Computed values

r²SCAN+rVV10 predicts that a bilayer of α-In2Se3-type Al2Se3 (fourfold side down) in AbBcA CbBaC stacking (stacking written from the bottom layer up, anion sites capitalized) (remark: rough, as the gap is nearly or fully closed) has an interlayer spacing between the facing atomic planes of 3.348 Å, an interlayer shear mode of rigid layers of 12.9 cm-1 and an interlayer breathing mode of rigid layers of 25.5 cm-1. binary-encounter-Bethe (BEB) theory on G0W0 levels//ωB97X-D3(BJ) predicts that gaseous W(CO)4(PF3) (name: tetracarbonyl(trifluorophosphine)tungsten) (remark: not checked against measurements) has an electron-impact ionization rate coefficient (Maxwellian electrons, kT = 2 eV) of 9.2e-16 m³/s, an electron-impact ionization rate coefficient (Maxwellian electrons, kT = 3 eV) of 5.5e-15 m³/s, an electron-impact ionization rate coefficient (Maxwellian electrons, kT = 5 eV) of 3e-14 m³/s and an electron-impact ionization rate coefficient (Maxwellian electrons, kT = 10 eV) of 1.5e-13 m³/s.